DFT results

Compound  Symmetry  System  Method  Remark  Result
Ag$_{4}$Au$_{4}$Sn  Imm2, orthorhombic  -  SCAN  doubtful: it includes the strain energy of another functional's geometry  ΔH$_{mix}$ relative to Au$_{8}$Sn (I4/mmm) and Ag$_{8}$Sn (I4/mmm) -66.53 meV atom⁻¹
Sc$_{4}$InAl$_{2}$N$_{7}$  Cm, monoclinic  neutral vacancy on the nitrogen sublattice (V$_\text{N}$) (site 5 of 7), 42-atom cell, chemical potentials of the pure elements  HSE06  -  formation energy 3.70 eV